First-principles data

Q: What does r2SCAN+rVV10 give for a surface Mo atom (bonded to 10 Mo, and to Cl of the adsorbate; level with the adsorbate-free surface's top heavy atom; one of 5 alike) beside reacted TaCl5 (split into Cl3Ta (on Mo) and 2 × Cl (on Mo)) on bare Mo(110) slab (adsorption density 0.89 nm⁻²) (remark: other products may be lower)?
A: The shortest Mo–Mo bond length is 2.66 angstrom, the max. Mo-Mo bond distance is 3.14 angstrom and the Mo–Cl bond length to the adsorbate is 2.53 angstrom.